DFT results

HfZr₃O₈ (P4̄m2, #115)
functional: PBE0@PBE
calculated lowest direct bandgap: 6.893 eV